Calculated properties

[RPBE//rev-vdW-DF2] reaction Rh(cod)(Cp)* + O* → Rh(cod)* + cyclo[CH(O)CHCHCHCH]* on Rh(111) precovered with 5.1 O per nm², 1.57 nm² cell, cod: 1,5-cyclooctadiene (remark: the path may rise further; only an estimate, as no saddle converged): activation barrier from the separately adsorbed reactants = 1.11 eV
[RPBE//rev-vdW-DF2] reaction Ru(C2H5)Cp(CO)2* + O* → Ru(C2H4)Cp(CO)2* + OH* on Ru(10-15) precovered with 5.9 O per nm², 1.69 nm² of surface per periodic cell (remark: the layer rearranges into a higher form than its reference, and a lower one may exist; the search may have missed a lower arrangement of the layer): activation barrier from the separately adsorbed reactants = 2.19 eV
[r2SCAN+rVV10//rev-vdW-DF2] the reaction CH3C* + O* → CH2C* + OH* on Mo(321) (remark: the same calculation in rev-vdW-DF2 missed its lab check): activation barrier from the separately adsorbed reactants = 1.29 eV
[rev-vdW-DF2] β-Mo2N(001) surface reaction MoI2(ad) + H(ad) → MoI(ad) + HI(ad) (Mo/N termination) (remark: this method missed its lab check; the program warned about an electronic state; probably too high; only an estimate, as no saddle converged): activation barrier from the separately adsorbed reactants = 2.21 eV